Computed values

At the N12 level, rhombohedral AuAgCl6 (space group R-3, No. 148) (-1% biaxial strain in the (0001) plane) shows a volume per atom of 24.8 Å³ per atom.
According to LDA, tetragonal ZrNbSe4 (space group I-4m2, No. 119) (-1.5% uniaxial strain along [001]) has an electronic DOS in a window of about ±0.2 eV centered on the Fermi energy of 0.366 states/eV per atom, an energy relative to the unstrained structure of 1.285 meV atom⁻¹ and a uniaxial stress σ (positive in tension) of -1.180 GPa.
At the LDA level, orthorhombic strontium peroxide (space group Immm, No. 71) (+2% uniaxial strain along [100], other dimensions held) shows a calculated bandgap of 2.00 eV.
According to PBEsol, ScHfRuCu (space group F-43m) has an electronic DOS in a window of about ±0.2 eV centered on the Fermi energy of 0.609 states/eV per atom, an average band velocity magnitude at EF of 4.421 10⁵ m/s, a shear modulus (VRH average) of 51.03 GPa, an aggregate Young's modulus Y (VRH) of 137.7 GPa, a C11 of 197.8 GPa and a C12 of 129.0 GPa.